Calculated properties

Within DFT (r2SCAN), the (100) surface of TaNbSn (I4mm) (7.0 Å film) is found to have an E_surf of 2.27 J m⁻². Within hybrid DFT (HSE06), a (10-11)-oriented surface of lithium tin arsenide LiSnAs (R-3m, rhombohedral) (d_slab = 3.6 Å) (remark: doubtful: it includes the strain energy of another functional's geometry) is found to have an E_surf of 0.45 J m⁻². The (100) surface of YCo2Si2 (I4/mmm) (11.5 Å film) was studied in rev-vdW-DF2 (remark: doubtful: it includes the strain energy of another functional's geometry), where its E_surf equals 2.39 J m⁻². The (110) surface of C54 TiGe2 (Fddd) (6.5 Å film) was studied in DFT-PBEsol, where its E_surf equals 1.53 J m⁻². Within DFT-PBEsol, the (11-20) intermetallic Ru2CoNi3 surface (P3m1, trigonal) (d_slab = 7.8 Å) is found to have an E_surf of 2.86 J m⁻². Within hybrid DFT (HSE06), the (11-20) surface of InSnSb (P3m1) (10.7 Å film) (remark: doubtful: it includes the strain energy of another functional's geometry) is found to have an E_surf of 0.38 J m⁻². the (100) intermetallic ScAuAg surface (P4/nmm, tetragonal) (d_slab = 7.0 Å) was studied in hybrid DFT (HSE06) (remark: doubtful: it includes the strain energy of another functional's geometry), where its E_surf equals 1.57 J m⁻². The (110) surface of Co5Pt4Ni4 (I4/m) (13.0 Å film) was studied in DFT (r2SCAN), where its E_surf equals 2.43 J m⁻².